Calculated properties

crystal  space group  system  functional  strain energy Es [meV atom⁻¹]  mean in-plane stress (negative in compression) [GPa]
In₂AlAsSb₂  I-4m2, tetragonal  +1.5% biaxial strain in the (001) plane  r2SCAN meta-GGA  3.203  1.090